Calculated properties

Calculations on a surface Rh atom (bonded to H and 9 Rh, and to Si of the adsorbate; 0.1 Å above the adsorbate-free surface's top heavy atom; one of 3 alike) beside the adsorbed product of the step SiH3* → SiH2* + H* (earlier: SiH4 dissociates at its bond to H) on bare Rh(111) slab (surface coverage 1.01 nm⁻²) with PBEsol ΔSCF on r2SCAN+rVV10 geometries (remark: its lab check passed, but had no case like this; two H had left the Si atom beforehand, which the equation doesn't show; the product may have lower forms) yield a core-level Rh 3d5/2 binding energy (from the Fermi level, calibrated to one measured line) of 306.95 eV and a core-level Rh 3d5/2 binding-energy shift (relative to the substrate's own line) of -0.27 eV.